First-principles data

Compound; System; Method; Remark; Isotropic hyperfine constant a_iso of vanadium-51 [MHz]; ⁵¹V anisotropic hyperfine coupling constant b (A∥ = A_iso + 2b) [MHz]
4H-SiC; substitutional F impurity at the C site next to a substitutional vanadium impurity at the Si site, 4H polytype, charge +1, spin 3/2, on the hexagonal site of C and the quasi-cubic site of Si, about C1 symmetry, nucleus: V with 3 C at 2.00 to 2.04 Å and 1 F at 2.05 Å, part of the defect and with the most spin; r²SCAN on HSE06 geometries; "transition-metal guests' couplings missed their lab check; this charge is never the stable one; a state with opposed spins is lower; the ground state is unsure; the orbital term is left out, and may be large"; -7.89; 13.0